Calculated properties

UScBa2O6 (Fm-3m) was studied in PBE, where its calculated lowest direct bandgap equals 0.89 eV. Within HSE06, AgAlSnS4 (Imma) is found to have a calculated lowest direct bandgap of 1.46 eV. TaTlB2O6 (Pmn21) was studied in HSE06, where its calculated lowest direct bandgap equals 5.01 eV, its calculated density equals 5.89 g/cm^3 and its energy above the convex hull of competing phases equals -14 meV/atom. Within r2SCANh, Li5SbO5 (C2/m) is found to have a calculated lowest direct bandgap of 5.21 eV, a calculated density of 3.73 g/cm^3 and an energy above the convex hull of competing phases of -18 meV/atom. Within HSE06, HfBaF6 (P21212) is found to have a calculated lowest direct bandgap of 6.96 eV. Within HSE06, CrV(BO3)2 (R-3) is found to have a calculated lowest direct bandgap of 3.37 eV and a calculated density of 4.17 g/cm^3. Na2CsBP2 (R-3m) was studied in HSE06, where its calculated lowest direct bandgap equals 2.36 eV. Y3SbSe6 (Pm) was studied in HSE06, where its calculated lowest direct bandgap equals 1.63 eV.